Relaxed structures from a DFT study of these cases:
- an N dangling bond (backed by two Si) with S in place of the N near the interface of SiO2 on Si3N4
- an N dangling bond (backed by two Si) near the interface of SiO2 on Si3N4

They can include metastable forms and reference structures, such as a clean host or a free molecule. Learned potentials proposed many of the starting structures, and made any amorphous part.

A periodic cell (H10N80O75SSi97), relaxed in r2SCAN:
263
Lattice="11.3 0 0 0 11.3 0 0.0291 0.0511 25.4063" pbc="T T T"
O 6.293 10.14 0.129
Si 6.864 8.621 0.239
N 1.794 6.476 0.333
Si 3.202 9.731 0.306
O 10.501 10.585 0.31
O 8.988 5.898 0.364
N 10.709 7.862 0.417
Si 9.626 2.242 0.654
O 4.974 5.932 0.783
N 4.179 8.368 0.812
O 11.072 2.944 0.92
N 1.662 9.267 0.868
Si 1.143 2.013 1.041
Si 6.105 4.808 1.062
N 3.763 11.148 1.082
N 8.286 3.087 1.231
Si 3.464 3.831 1.31
Si 5.495 10.909 1.268
Si 10.004 6.613 1.402
N 6.246 1.041 1.587
O 2.547 2.536 1.653
N 5.074 3.517 1.704
N 9.252 0.865 1.806
N 6.624 7.965 1.828
Si 10.612 11.122 1.872
Si 7.759 1.592 2.032
N 11.206 5.506 1.978
Si 1.526 6.134 1.954
N 0.666 0.88 2.203
N 2.711 4.961 2.332
N 7.101 5.281 2.405
Si 5.026 8.415 2.373
Si 1.296 9.187 2.567
Si 5.506 2.16 2.7
Si 8.03 3.888 2.739
N 10.973 9.766 2.844
N 5.201 10.057 2.792
Si 7.393 6.918 2.945
N 9.148 7.089 2.903
Si 3.751 11.02 2.877
H 10.26 9.051 2.952
N 1.476 7.539 3.071
N 7.07 2.551 3.365
Si 10.978 4.606 3.421
H 3.623 6.886 3.474
N 2.38 10.177 3.498
N 4.299 1.269 3.624
N 0.875 3.417 3.725
N 9.48 3.841 3.67
N 4.407 7.482 3.691
Si 0.699 1.687 3.819
Si 2.379 4.237 3.847
H 9.69 1.764 4.031
N 10.458 1.258 4.439
Si 9.663 6.695 4.544
N 11.168 5.977 4.624
N 6.832 7.336 4.584
N 2.418 5.661 4.735
Si 1.341 6.91 4.721
N 1.948 1.129 4.897
N 3.422 3.514 4.996
Si 3.514 1.851 5.104
Si 1.893 10.699 5.086
H 7.332 2.471 5.155
N 8.471 5.518 5.153
Si 5.246 7.188 5.162
Si 9.018 3.95 5.38
N 0.331 10.374 5.659
Si 10.289 0.282 5.774
N 8.005 2.682 5.901
Si 7.794 6.811 5.933
N 9.271 7.758 5.853
Si 3.297 4.974 5.97
N 4.857 5.65 6.034
H 10.987 4.746 6.216
N 1.85 7.688 6.213
N 3.074 10.127 6.226
N 8.926 10.661 6.277
H 5.544 10.668 6.382
N 10.28 4.069 6.484
N 5.072 8.264 6.552
N 4.16 1.522 6.687
Si 3.36 8.509 6.791
Si 9.302 9.061 6.901
Si 4.283 11.116 6.959
N 10.775 0.831 7.294
N 2.255 5.155 7.383
Si 5.791 5.247 7.442
N 6.999 6.53 7.402
Si 0.383 10.614 7.365
Si 7.442 2.435 7.5
N 6.053 3.515 7.643
Si 1.829 6.789 7.747
N 7.702 9.134 7.745
Si 7.979 10.868 7.748
N 6.78 0.827 7.902
Si 6.334 8.113 7.859
N 10.774 9.275 7.957
N 1.653 0.179 8.149
Si 4.655 2.54 8.092
Si 10.239 3.685 8.104
N 0.574 3.134 8.322
N 3.177 7.675 8.321
Si 0.549 1.457 8.421
N 8.933 2.591 8.393
Si 1.938 4.064 8.66
N 4.225 10.818 8.689
N 3.252 3.089 8.897
N 4.904 5.525 8.864
N 0.607 6.964 8.968
Si 5.662 0.353 9.233
N 8.879 11.128 9.187
Si 0.246 8.617 9.323
Si 4.303 7.006 9.449
Si 2.614 10.95 9.444
N 5.626 8.134 9.474
Si 9.407 1.427 9.567
H 5.292 4.979 9.627
N 5.088 1.842 9.704
S 9.73 4.952 9.723
N 1.713 9.537 9.89
N 11.088 1.221 9.968
N 1.687 4.826 10.2
Si 0.272 5.806 10.264
N 6.471 10.642 10.301
Si 3.57 2.292 10.43
N 2.419 0.985 10.674
Si 8.057 11.168 10.678
N 10.914 8.697 10.915
Si 5.878 9.134 10.851
N 8.441 1.575 10.959
N 3.856 6.502 11.044
H 8.787 7.088 11.174
Si 0.651 0.853 11.381
Si 2.929 5.026 11.375
Si 1.19 9.216 11.491
N 3.679 3.481 11.721
Si 9.991 7.575 11.837
N 11.207 6.3 11.906
O 7.05 8.752 11.948
N 4.477 9.191 11.916
N 8.713 10.767 12.236
Si 3.781 7.653 12.331
N 0.956 10.68 12.298
N 2.061 8.035 12.443
Si 9.086 1.187 12.478
N 10.79 1.608 12.592
O 2.259 5.426 12.814
O 5.62 4.766 12.937
Si 1.189 6.635 12.991
Si 7.445 9.958 13.014
N 6.097 11.087 13.037
Si 4.546 3.56 13.262
Si 4.62 10.268 13.319
N 9.659 8.205 13.393
O 3.272 11.154 13.532
O 5.425 2.266 13.599
H 10.241 9.005 13.62
O 8.055 1.657 13.669
N 4.676 7.074 13.767
Si 1.713 10.765 13.82
Si 6.036 5.986 13.922
O 7.482 6.786 13.921
Si 6.523 1.167 13.962
Si 0.123 1.908 14.13
O 1.218 3.089 14.176
O 0.913 0.583 14.635
O 3.62 3.763 14.627
O 0.877 6.891 14.569
Si 8.43 7.98 14.559
O 1.542 9.449 14.715
N 7.581 9.477 14.667
N 4.859 9.573 14.905
O 10.272 2.224 15.2
O 6.219 5.175 15.328
Si 4.543 7.944 15.258
Si 2.261 3.304 15.414
O 6.402 0.561 15.48
Si 1.563 8.043 15.497
Si 6.294 10.221 15.643
O 3.084 7.655 15.872
O 9.11 7.812 16.014
O 2.439 1.885 16.24
O 5.671 7.425 16.333
O 1.531 4.371 16.451
Si 6.354 5.986 16.719
Si 10.247 2.02 16.798
O 10.515 5.813 16.819
O 0.829 8.252 16.911
O 8.753 1.571 17.148
O 0.089 0.987 17.263
Si 9.316 6.802 17.256
O 6.163 9.981 17.252
Si 1.696 0.918 17.37
Si 0.219 4.685 17.399
O 7.845 6.098 17.351
O 1.972 10.596 17.492
O 10.582 3.388 17.558
O 5.479 5.157 17.754
Si 1.219 9.28 18.116
O 4.692 2.809 18.359
Si 7.981 1.805 18.539
O 7.287 3.27 18.589
Si 5.837 10.79 18.624
O 6.839 0.723 18.712
O 2.265 1.601 18.73
Si 5.808 3.926 18.733
O 9.689 7.506 18.682
O 11.088 9.729 18.74
O 4.379 0.18 18.758
O 0.608 5.131 18.891
Si 3.833 1.665 19.123
O 2.094 8.429 19.212
Si 9.986 8.856 19.551
O 9.066 1.501 19.692
O 8.562 9.58 19.774
O 6.033 9.855 19.94
O 5.734 4.621 20.184
O 3.833 6.57 20.203
Si 0.74 4.989 20.494
Si 2.507 7.483 20.483
O 3.937 2.134 20.666
O 1.839 3.822 20.716
O 1.315 6.455 20.939
Si 7.373 9.852 20.858
Si 4.833 5.621 21.081
O 10.618 8.753 21.054
Si 8.974 1.001 21.229
O 10.65 4.561 21.276
Si 3.133 3.256 21.505
O 7.671 11.338 21.489
O 10.245 0.076 21.602
O 2.892 8.464 21.726
O 8.951 2.423 22.013
O 3.983 4.559 21.973
O 5.791 6.546 21.972
O 7.271 8.723 22.017
Si 10.841 9.971 22.133
Si 10.036 3.561 22.441
O 1.119 10.276 22.37
O 2.656 2.461 22.804
Si 6.809 7.41 22.873
O 11.275 2.679 22.97
Si 2.185 9.212 22.961
O 8.093 6.495 23.272
O 10.118 9.467 23.485
Si 1.393 2.933 23.663
O 9.326 4.329 23.686
O 1.432 4.617 23.733
O 1.263 8.149 23.779
O 3.663 6.552 23.987
O 3.217 9.828 24.061
Si 8.322 5.365 24.427
N 6.103 7.784 24.39
Si 2.526 5.506 24.56
H 9.552 1.792 24.693
O 1.484 1.868 24.886
O 6.899 4.779 24.997
Si 4.687 7.173 25.122
Si 9.952 9.266 25.075
O 3.341 4.24 25.168
O 8.435 8.884 25.347
Si 1.064 7.99 25.371

A periodic cell (H10N80O75SSi97, charge +1, net moment 1 μB), relaxed in r2SCAN:
263
Lattice="11.3 0 0 0 11.3 0 0.0291 0.0511 25.4063" pbc="T T T"
O 6.326 10.125 0.137
N 1.836 6.474 0.305
Si 6.898 8.608 0.252
Si 3.233 9.727 0.298
O 10.545 10.57 0.28
O 9.004 5.904 0.383
N 10.742 7.853 0.419
Si 9.655 2.236 0.616
O 5.002 5.93 0.793
N 4.213 8.365 0.815
O 11.103 2.933 0.889
N 1.693 9.263 0.856
Si 1.179 2.006 1.002
Si 6.133 4.806 1.066
N 3.791 11.14 1.081
N 8.314 3.074 1.21
Si 3.506 3.82 1.278
Si 5.522 10.899 1.268
Si 10.04 6.607 1.407
N 6.274 1.032 1.578
O 2.583 2.53 1.614
N 5.111 3.508 1.701
N 9.284 0.851 1.765
N 6.665 7.957 1.85
Si 10.651 11.112 1.836
Si 1.575 6.133 1.922
Si 7.792 1.577 2.003
N 11.256 5.506 1.952
N 0.713 0.866 2.159
N 2.757 4.958 2.299
N 7.131 5.264 2.415
Si 5.061 8.41 2.376
Si 1.326 9.185 2.549
Si 5.545 2.151 2.694
Si 8.065 3.871 2.719
N 11.001 9.764 2.832
N 5.226 10.053 2.798
N 9.191 7.048 2.939
H 10.289 9.045 2.921
Si 3.772 11.013 2.87
Si 7.437 6.896 2.953
N 1.519 7.537 3.04
N 7.12 2.528 3.362
Si 11.029 4.604 3.384
H 3.71 6.845 3.486
N 2.395 10.176 3.499
N 4.325 1.267 3.61
N 9.52 3.863 3.627
N 0.925 3.41 3.673
N 4.464 7.48 3.707
Si 0.741 1.681 3.763
H 9.721 1.677 3.831
Si 2.425 4.241 3.811
N 10.475 1.225 4.32
N 11.238 5.957 4.611
Si 9.737 6.673 4.582
N 6.906 7.235 4.619
N 2.484 5.673 4.692
Si 1.391 6.908 4.678
N 1.968 1.136 4.879
N 3.453 3.519 4.981
Si 3.535 1.858 5.073
H 7.513 2.393 5.137
Si 1.902 10.707 5.083
Si 5.302 7.175 5.175
N 8.649 5.465 5.332
Si 9.192 3.891 5.355
Si 10.27 0.238 5.633
N 0.341 10.41 5.683
N 8.172 2.624 5.897
Si 3.319 4.978 5.948
N 9.327 7.764 5.872
Si 7.877 6.771 5.981
N 4.875 5.658 6.065
H 11.301 4.465 6.219
N 1.861 7.697 6.175
N 3.094 10.14 6.219
N 8.939 10.643 6.249
H 5.62 10.705 6.206
N 10.602 3.738 6.278
N 5.101 8.279 6.549
N 4.213 1.531 6.651
Si 3.371 8.505 6.762
Si 4.373 11.111 6.846
Si 9.342 9.069 6.906
N 10.739 0.971 7.117
N 2.179 5.141 7.312
Si 5.846 5.276 7.45
N 7.037 6.566 7.429
Si 0.321 10.806 7.379
Si 7.554 2.474 7.48
Si 10.665 2.608 7.493
N 6.169 3.55 7.598
Si 1.786 6.789 7.699
Si 8.043 10.894 7.743
N 6.856 0.858 7.85
N 7.746 9.167 7.789
Si 6.362 8.148 7.859
Si 4.754 2.578 8.006
N 10.782 9.398 7.978
N 1.615 0.144 8.213
N 3.159 7.647 8.285
N 9.107 2.648 8.38
N 0.768 2.878 8.458
Si 1.983 4.064 8.611
N 4.338 10.779 8.57
N 3.413 3.244 8.838
N 4.959 5.552 8.866
N 0.522 6.968 8.913
Si 5.72 0.371 9.149
N 8.901 11.229 9.224
Si 1.185 1.427 9.264
Si 0.271 8.651 9.291
Si 2.753 10.838 9.322
Si 4.304 7.016 9.421
N 5.611 8.167 9.464
Si 9.401 1.54 9.648
N 5.2 1.877 9.612
H 5.335 5.018 9.642
N 1.814 9.495 9.905
S 9.713 4.694 10.046
N 1.689 4.856 10.127
N 11.052 1.175 10.212
Si 0.215 5.763 10.202
N 2.562 1.065 10.31
Si 3.72 2.377 10.322
N 6.454 10.676 10.287
Si 8.009 11.236 10.674
Si 5.854 9.162 10.837
N 10.942 8.785 10.896
N 8.34 1.669 10.976
N 3.837 6.516 11.016
H 8.794 7.21 11.038
Si 2.904 5.045 11.318
Si 1.232 9.22 11.478
N 3.668 3.501 11.671
Si 11.258 0.605 11.752
N 11.184 6.363 11.835
Si 9.979 7.646 11.772
O 7.02 8.795 11.945
N 4.443 9.197 11.902
Si 3.77 7.643 12.314
N 8.594 10.883 12.28
N 0.899 10.679 12.359
N 2.056 8.054 12.468
Si 8.762 1.316 12.581
O 2.206 5.426 12.753
N 10.444 1.586 12.854
O 5.585 4.707 12.965
Si 1.151 6.642 12.958
Si 7.361 9.979 13.042
N 5.998 11.092 13.064
Si 4.429 3.574 13.27
N 9.592 8.247 13.334
Si 4.54 10.238 13.331
O 3.183 11.125 13.54
O 5.151 2.2 13.663
N 4.653 7.046 13.739
H 10.239 8.961 13.655
O 7.768 1.795 13.751
Si 6.012 5.957 13.912
O 7.446 6.775 13.866
Si 1.644 10.768 13.912
Si 6.29 1.162 14.045
O 1.123 3.056 14.173
Si 11.284 1.932 14.287
O 0.794 6.882 14.53
Si 8.382 7.968 14.523
O 3.488 3.836 14.613
O 0.769 0.564 14.677
N 7.503 9.461 14.678
O 1.453 9.433 14.751
N 4.774 9.535 14.91
Si 4.478 7.895 15.238
O 6.213 5.174 15.326
O 10.214 2.353 15.378
Si 2.166 3.307 15.422
O 6.247 0.518 15.538
Si 1.491 8 15.499
Si 6.203 10.168 15.682
O 3.013 7.584 15.819
O 9.094 7.768 15.955
O 2.37 1.872 16.22
O 5.601 7.405 16.323
O 1.419 4.337 16.47
Si 6.304 5.98 16.724
O 10.429 5.764 16.844
O 0.796 8.213 16.927
Si 10.203 2.044 16.963
O 8.713 1.54 17.218
Si 9.264 6.807 17.248
O 0.058 0.989 17.321
O 6.1 9.929 17.287
Si 1.666 0.91 17.39
O 7.781 6.138 17.366
Si 0.153 4.683 17.474
O 1.938 10.585 17.466
O 5.428 5.129 17.733
O 10.547 3.381 17.771
Si 1.195 9.267 18.117
O 4.668 2.78 18.329
Si 7.919 1.783 18.596
O 7.243 3.254 18.605
O 6.783 0.694 18.737
O 2.252 1.595 18.732
Si 5.765 3.911 18.729
O 9.647 7.541 18.652
O 11.067 9.737 18.724
Si 5.791 10.752 18.664
O 4.335 0.146 18.784
O 0.605 5.216 18.914
Si 3.82 1.65 19.126
O 2.081 8.432 19.21
Si 9.959 8.875 19.543
O 9.012 1.495 19.738
O 8.542 9.607 19.782
O 6.01 9.833 19.983
O 5.699 4.623 20.168
O 3.841 6.595 20.205
Si 0.745 5.02 20.517
Si 2.513 7.502 20.492
O 3.947 2.154 20.65
O 1.845 3.844 20.694
Si 7.363 9.853 20.887
O 1.333 6.475 20.978
O 10.611 8.761 21.035
Si 4.833 5.636 21.083
Si 8.951 1 21.278
O 10.656 4.576 21.289
Si 3.138 3.274 21.488
O 7.648 11.335 21.532
O 10.227 0.074 21.626
O 2.91 8.499 21.714
O 8.95 2.43 22.047
O 3.977 4.578 21.974
O 5.817 6.538 21.969
O 7.295 8.713 22.032
Si 10.839 9.965 22.131
O 1.116 10.283 22.367
Si 10.048 3.566 22.453
O 2.668 2.458 22.773
Si 6.834 7.396 22.879
O 11.292 2.677 22.953
Si 2.198 9.232 22.955
O 8.121 6.483 23.274
O 10.122 9.432 23.475
Si 1.413 2.928 23.639
O 9.364 4.33 23.715
O 1.462 4.611 23.722
O 1.284 8.156 23.767
O 3.706 6.553 23.975
O 3.239 9.835 24.055
Si 8.35 5.365 24.439
N 6.14 7.77 24.402
Si 2.568 5.5 24.534
H 9.577 1.785 24.657
O 1.514 1.853 24.851
O 6.925 4.779 25.004
O 3.393 4.237 25.137
Si 4.717 7.167 25.124
Si 9.98 9.248 25.066
Si 1.095 7.985 25.357
O 8.469 8.874 25.373

A periodic cell (H10N80O75SSi97, charge +2), relaxed in r2SCAN:
263
Lattice="11.3 0 0 0 11.3 0 0.0291 0.0511 25.4063" pbc="T T T"
O 6.336 10.146 0.146
Si 6.904 8.625 0.242
N 1.847 6.491 0.297
Si 3.242 9.746 0.289
O 10.539 10.589 0.287
O 9.011 5.914 0.39
N 10.753 7.874 0.421
Si 9.66 2.259 0.644
O 5.015 5.945 0.802
N 4.221 8.381 0.807
O 11.108 2.954 0.913
N 1.702 9.285 0.856
Si 1.186 2.027 1.018
Si 6.144 4.818 1.08
N 3.8 11.157 1.088
N 8.318 3.085 1.252
Si 3.521 3.832 1.284
Si 5.532 10.916 1.278
Si 10.05 6.626 1.4
N 6.289 1.043 1.618
O 2.59 2.549 1.637
N 5.124 3.52 1.726
N 9.301 0.87 1.812
N 6.672 7.974 1.846
Si 10.663 11.121 1.837
Si 1.59 6.153 1.912
Si 7.804 1.59 2.042
N 11.268 5.53 1.951
N 0.713 0.889 2.181
N 2.774 4.982 2.296
N 7.136 5.28 2.437
Si 5.066 8.425 2.363
Si 1.336 9.206 2.547
Si 5.558 2.167 2.725
Si 8.07 3.889 2.754
N 11.009 9.783 2.848
N 5.227 10.062 2.807
Si 7.444 6.918 2.948
N 9.199 7.066 2.942
H 10.301 9.057 2.906
Si 3.777 11.024 2.875
N 1.532 7.559 3.032
N 7.136 2.538 3.419
Si 11.043 4.632 3.378
H 3.74 6.835 3.471
N 2.39 10.204 3.514
N 4.332 1.275 3.631
N 9.535 3.898 3.649
H 9.742 1.544 3.723
N 0.938 3.441 3.68
N 4.468 7.498 3.699
Si 0.747 1.716 3.772
Si 2.44 4.264 3.802
N 10.481 1.3 4.365
N 11.246 5.987 4.614
Si 9.745 6.701 4.58
N 6.917 7.256 4.621
N 2.491 5.694 4.69
Si 1.399 6.932 4.66
N 1.967 1.175 4.902
N 3.475 3.543 4.973
Si 3.543 1.883 5.075
Si 1.899 10.745 5.093
H 7.636 2.366 5.186
Si 5.309 7.209 5.162
Si 9.254 3.931 5.373
N 8.669 5.487 5.37
Si 10.271 0.286 5.65
N 0.34 10.476 5.724
Si 3.34 5 5.929
N 9.327 7.798 5.869
N 8.26 2.653 5.973
Si 7.883 6.8 5.981
N 4.888 5.691 6.053
H 0.066 4.524 6.204
N 1.856 7.72 6.164
N 3.092 10.168 6.227
H 5.638 10.745 6.236
N 8.943 10.677 6.244
N 10.675 3.791 6.292
N 5.093 8.307 6.547
N 4.22 1.559 6.668
Si 3.362 8.527 6.756
Si 4.37 11.133 6.85
Si 9.331 9.097 6.899
N 10.668 1.016 7.185
N 2.206 5.151 7.303
Si 5.844 5.338 7.442
N 7.041 6.614 7.434
Si 0.296 10.83 7.416
Si 7.493 2.537 7.467
Si 10.796 2.656 7.486
N 6.162 3.601 7.598
Si 1.779 6.794 7.671
Si 8.066 10.942 7.734
N 7.737 9.222 7.795
N 6.895 0.927 7.857
Si 6.351 8.192 7.857
Si 4.761 2.595 8.019
N 10.761 9.412 7.988
N 1.606 0.146 8.233
N 3.135 7.664 8.281
N 0.869 2.863 8.45
N 9.333 2.923 8.592
Si 2.043 4.077 8.598
N 4.347 10.795 8.571
N 3.464 3.277 8.875
N 4.954 5.583 8.852
N 0.48 6.936 8.876
Si 5.726 0.385 9.157
N 8.919 11.316 9.213
Si 1.235 1.427 9.299
Si 0.256 8.635 9.281
Si 2.758 10.82 9.327
Si 4.283 7.034 9.417
N 5.588 8.19 9.457
N 5.234 1.896 9.62
H 5.318 5.041 9.628
Si 9.489 1.566 9.723
S 9.493 4.456 9.699
N 1.792 9.484 9.9
N 1.664 4.824 10.11
Si 0.189 5.69 10.116
N 2.612 1.05 10.314
N 11.114 1.208 10.27
Si 3.751 2.377 10.344
N 6.475 10.682 10.271
Si 8.016 11.268 10.677
Si 5.838 9.171 10.837
H 8.774 7.161 10.902
N 10.92 8.749 10.88
N 8.379 1.689 11.005
N 3.808 6.495 10.999
Si 2.883 5.022 11.317
Si 1.204 9.195 11.471
N 3.65 3.486 11.685
N 11.096 6.261 11.731
Si 9.929 7.593 11.7
Si 11.27 0.599 11.804
O 7.009 8.788 11.924
N 4.415 9.181 11.895
Si 3.739 7.618 12.303
N 8.581 10.879 12.277
N 2.004 7.993 12.421
N 0.892 10.648 12.366
Si 8.762 1.304 12.62
O 2.139 5.38 12.726
N 10.44 1.568 12.896
Si 1.075 6.588 12.896
O 5.572 4.674 12.957
Si 7.347 9.96 13.037
N 5.981 11.068 13.055
Si 4.415 3.553 13.29
N 9.549 8.188 13.264
Si 4.524 10.212 13.337
O 3.168 11.099 13.548
H 10.197 8.915 13.553
O 5.128 2.17 13.666
N 4.628 7.017 13.713
O 7.746 1.772 13.77
O 7.422 6.741 13.828
Si 5.991 5.929 13.899
Si 1.634 10.732 13.929
Si 6.267 1.131 14.055
O 1.131 3.023 14.186
Si 11.288 1.909 14.33
O 0.716 6.848 14.467
Si 8.364 7.922 14.493
O 3.478 3.827 14.626
O 0.76 0.525 14.694
O 1.432 9.375 14.719
N 7.492 9.421 14.662
N 4.756 9.495 14.904
Si 4.442 7.854 15.222
O 6.193 5.156 15.314
O 10.221 2.346 15.41
Si 2.162 3.288 15.447
O 6.227 0.471 15.537
Si 1.443 7.939 15.463
Si 6.187 10.121 15.687
O 2.966 7.511 15.757
O 9.101 7.712 15.907
O 2.36 1.85 16.233
O 5.56 7.374 16.31
O 1.407 4.321 16.481
Si 6.278 5.957 16.718
O 10.407 5.724 16.854
O 0.779 8.17 16.901
Si 10.202 2.021 16.996
O 8.707 1.522 17.223
Si 9.248 6.783 17.235
O 0.052 0.954 17.331
O 7.755 6.135 17.349
O 6.085 9.889 17.289
Si 1.66 0.874 17.401
O 1.933 10.546 17.441
Si 0.144 4.662 17.497
O 5.402 5.101 17.722
O 10.558 3.349 17.81
Si 1.189 9.227 18.095
O 4.645 2.757 18.335
Si 7.9 1.767 18.594
O 7.22 3.235 18.589
O 9.625 7.535 18.629
O 6.774 0.666 18.721
O 2.24 1.551 18.747
Si 5.742 3.89 18.726
O 11.065 9.707 18.701
Si 5.782 10.725 18.666
O 4.327 0.119 18.786
O 0.6 5.215 18.927
Si 3.81 1.621 19.137
O 2.076 8.397 19.189
Si 9.952 8.863 19.53
O 8.99 1.499 19.743
O 8.54 9.604 19.772
O 6.008 9.813 19.986
O 5.692 4.611 20.161
O 3.845 6.586 20.211
Si 0.747 5.012 20.53
Si 2.514 7.491 20.489
O 3.94 2.131 20.659
O 1.845 3.832 20.701
Si 7.365 9.844 20.883
O 1.338 6.466 20.991
O 10.608 8.759 21.023
Si 4.835 5.624 21.086
Si 8.944 0.997 21.279
O 10.66 4.568 21.306
Si 3.139 3.261 21.493
O 7.646 11.325 21.532
O 10.226 0.073 21.612
O 2.909 8.504 21.701
O 3.98 4.565 21.978
O 5.824 6.522 21.974
O 7.307 8.701 22.027
O 8.951 2.422 22.06
Si 10.842 9.967 22.114
O 1.118 10.288 22.349
Si 10.048 3.558 22.465
O 2.669 2.451 22.784
Si 6.84 7.39 22.875
Si 2.204 9.245 22.941
O 11.29 2.672 22.977
O 8.126 6.48 23.282
O 10.134 9.446 23.471
Si 1.416 2.928 23.647
O 9.368 4.322 23.733
O 1.47 4.61 23.733
O 1.293 8.174 23.764
O 3.719 6.555 23.974
O 3.241 9.853 24.048
Si 8.357 5.366 24.446
N 6.147 7.781 24.398
Si 2.58 5.504 24.53
H 9.57 1.789 24.694
O 1.52 1.865 24.873
O 6.938 4.779 25.025
O 3.409 4.245 25.145
Si 4.728 7.175 25.121
Si 9.986 9.264 25.058
Si 1.106 8.003 25.351
O 8.477 8.888 25.372
